Calculated properties

Task: estimate the GGA-PBEsol result for neutral rhodium on the titanium site (Rh(Ti)) in TiRh7 (space group No. 225) (Ti-rich limit, 32-atom supercell) (remark: doubtful).
Answer: formation enthalpy 3.3 eV

Task: estimate the PET-OMat-S (machine-learned potential) result for neutral hafnium on the titanium site (Hf(Ti)) (next to 4 C and 2 N) in HfTi3C2N2 (space group No. 123) (32-atom simulation cell, with respect to the elemental phases).
Answer: formation enthalpy -0.1 eV

Task: estimate the PBEsol+D3 result for a neutral Li-on-Na antisite in NaLiH2S2 (space group C2) (24-atom cell, from the pure elements) (remark: doubtful: it includes the strain energy of another functional's geometry).
Answer: formation enthalpy 0.0 eV

Q: What does GGA-PBEsol give for neutral interstitial hydrogen (H(i)) in Pd12Au3Sb (space group No. 123) (32-atom simulation cell, with respect to the elemental phases)?
A: The formation enthalpy is -0.4 eV.

Task: estimate the r2SCAN+rVV10 result for a neutral magnesium-site vacancy (V(Mg)) in MgRuSi4 (space group No. 69) (24-atom simulation cell, with respect to the elemental phases).
Answer: formation enthalpy 1.0 eV

Task: estimate the rVV10 result for a neutral silicon interstitial (Si(i)) in SiTe2 (space group No. 15) (Te-rich limit, 36-atom supercell).
Answer: formation enthalpy 1.3 eV

Q: What does GGA-PBEsol give for neutral interstitial oxygen (O(i)) in Hf3Cu2Zn9 (space group No. 12) (28-atom simulation cell, with respect to the elemental phases)?
A: The formation enthalpy is -3.0 eV.

Task: estimate the PBEsol+D3(BJ) result for neutral gallium on the aluminum site (Ga(Al)) (site 4 of 4) in InGa2Al5N8 (space group No. 25) (32-atom simulation cell, with respect to the elemental phases) (remark: doubtful: it includes the strain energy of another functional's geometry).
Answer: formation enthalpy 2.3 eV